Simulation summary

We ran r2SCAN+U on La11V12O36 (space group P1) (remark: not an altermagnet) and found that its spin polarisation of a current along its best direction is 0.00 %, its largest altermagnetic splitting is 0.00 eV and its mean altermagnetic splitting is 0.000 eV.
We ran r2SCAN on ZnAl3O5 (space group C2/m) and found that its magnetic moment is 0.00 μB/atom.
When Cr5B4 (space group P6/mmm) is calculated with r2SCAN, the density is 6.45 g/cm³, the energy above competing phases is 70 meV/atom, the cohesive energy is 5.00 eV/atom and the states at Fermi level is 0.40 per eV per atom.
When ZnAl2SiO6 (space group P21/c) is calculated with r2SCAN, the density is 4.23 g/cm³, the energy above competing phases is 96 meV/atom and the cohesive energy is 5.87 eV/atom.
We ran PBEsol on the (110) surface of Ta4Ir5As5 (space group I-4) (remark: may be polar) and found that its surface energy is 1.83 J/m2.
We ran r2SCAN on MnSe (space group P4/nmm) and found that its density is 4.49 g/cm³, its energy above competing phases is 35 meV/atom and its cohesive energy is 3.78 eV/atom. As measured, MnSe (cubic, Fm-3m) has a density of 5.35 g/cm³. As measured, MnSe (α, Fm-3m) has a cohesive energy of 697.9 kJ/mol (0 K, mass spectrometry).
When La2CoTiS5 (space group Pmc21) is calculated with r2SCAN+rVV10, the magnetic moment is 0.00 μB/atom.
When Ca2LaGaS5 (space group Pnma) is calculated with r2SCAN, the magnetic moment is 0.00 μB/atom.
When TaW7 (space group P4/mmm) is calculated with r2SCAN, the shear modulus is 146 GPa and the Young's modulus is 377 GPa.
We ran r2SCAN on a (11-2) slab of CuCoSe2 (space group Cm) and found that its surface energy is 0.45 J/m2.
When Y2Rh3AuZn2 (space group P4/mmm) is calculated with r2SCAN+rVV10, the magnetic moment is 0.00 μB/atom.
We ran r2SCAN on Be4SiN4 (space group P2/m) and found that its density is 3.10 g/cm³, its energy above competing phases is 310 meV/atom and its cohesive energy is 5.32 eV/atom.
When CuSiO3 (space group Pmma) (double counting: following, bands: r2scan, kelvin: 600) is calculated with r2SCAN+DMFT at 600 K, the magnetic ions' share of the states at the poorer edge of the gap by DMFT, taken as 0 if there is no gap or a wide band sets it is 44 %.
We ran diffusion Monte Carlo on cohesion (with LDA's fixed nodes, against r2SCAN) on Be3P2 (space group I41/acd) and found that its correction by diffusion Monte Carlo to the cohesive energy is -0.30 eV per atom.
When Co4Ni4Pd (space group I4/mmm) is calculated with r2SCAN, the density is 9.56 g/cm³, the energy above competing phases is 50 meV/atom, the cohesive energy is 4.60 eV/atom and the states at Fermi level is 0.86 per eV per atom.
We ran r2SCAN on V4MnFe2 (space group P4/mmm) and found that its volume is 12.8 Å³/atom.